First-principles data

* Nb4NiP (P4/mcc), (101) surface, 3.8 Å film: DFT (PBEsol) surface energy 2.39 J/m2
* monoclinic Cu3Ga3Se2Te4 (C2), substitutional nickel impurity at the copper site (NiCu) (site 3 of 3), 16.7% Ni: DFT (r2SCAN) net spin moment of the cell 1 μB, largest spin moment on one atom 0.829 μB
* monoclinic Hf2NiGe2 (C2/m), (0 1 0) surface plane, 7.8 Å film: DFT-LDA (remark: doubtful: it includes the strain energy of another functional's geometry) surface energy 2.53 J/m2
* hexagonal CrB2 (P63/mmc), neutral vacant boron site (VB) (site 3 of 3), 48-atom cell: MS0 (remark: doubtful: the cells may be in different spin or electronic states, so their differences needn't come from the stated change) density of states within about 0.4 eV of the Fermi level 0.285 states/eV per atom, net spin moment of the cell 2.419 μB
* monoclinic TiSi4C5 (Cm), substitutional aluminum impurity at the silicon site (AlSi) (site 4 of 4), 1 in 12: DFT (r2SCAN) lattice constant a 10.44 Å, lattice constant b 3.107 Å, lattice constant c 7.755 Å, mean distance from the doped site to its 4 nearest neighbours 2.007 Å, change in volume per atom 1.107 %
* kotulskite (PdTe), substitutional bismuth impurity at the palladium site (BiPd), 6.25% Bi: optB86b-vdW density of states within about 0.4 eV of the Fermi level 0.539 states/eV per atom
* tetragonal UOTe (P4/nmm): rVV10+U (remark: doubtful) density of states within about 0.4 eV of the Fermi level 0.127 states/eV per atom, spin polarisation near the Fermi level 34.96 %
* triclinic Pd5Au4Ag2 (P-1): SevenNet-l3i5 (machine-learned potential) bulk modulus 137 GPa